Computed values

## decomposition AlCl2F* → AlClF* + Cl* over Al-terminated γ-TiAl(110)
harmonic transition-state theory on r2SCAN+rVV10//rev-vdW-DF2 results
remark: the same calculation in rev-vdW-DF2 missed its lab check on barriers; the slab's lower magnetic state isn't used
lg(k_fwd/s⁻¹) at 200 °C: 8.7
lg(k_fwd/s⁻¹) at 300 °C: 9.5
lg(k_fwd/s⁻¹) at 400 °C: 10.0
log10(k_rev/s⁻¹) at 300 °C, per site at unit coverages: 11.8
log10 of the reactive sticking coefficient at 300 °C: 0.0